Simulation summary

Crystal; Theory; Remark; log₁₀ k_ub (s⁻¹), upper bound at T = 300 °C and p(N2) = 100 Pa
gas-phase reaction MoO2Br2 → MoOBr2 + O; a collision-limit estimate on ωB97M(2)//PBE0-D3(BJ) with Lindemann falloff; not checked against measurements; -37.6